First-principles data

Task: estimate the scalar-relativistic MP2 result for a free pair of neutral nitrogen and niobium atoms (lowest electronic state found, relative to the separate atoms) (remark: not checked against measurements).
Answer: pair potential V(r) at r = 1.4 Å -4.271 eV and pair potential V(r) at r = 1.5 Å -6.178 eV

Q: What does scalar-relativistic MP2 give for an isolated neutral Pt–Pt atom pair (lowest electronic state found, relative to the separate atoms) (remark: not checked against measurements)?
A: The pair potential V(r) at r = 0.45 Å is 7965.5 eV, the pair potential V(r) at r = 1 Å is 329.4 eV and the pair potential V(r) at r = 1.1 Å is 203.3 eV.